DFT results

formula & case & theory & remark & C_Q(¹⁷O) [MHz] \\
\hline
amorphous InGaZnO4 (cooled at 270 K/ps) & O atom (bonded to 2 In and 2 Ga; to 1 In and 2 Ga without the defect; 2.88 Å from the defect) at an O vacancy (charge 0; the missing O was bonded to 2 In and 1 Ga; nearest metals In at 1.0 Å, In at 2.2 Å, Ga at 2.9 Å, Ga at 3.4 Å and Zn at 3.7 Å) & LAK on r2SCAN geometries & such values missed their lab check; a learned potential made the glass; the structure isn't a minimum in HSE06 & 1.82 \\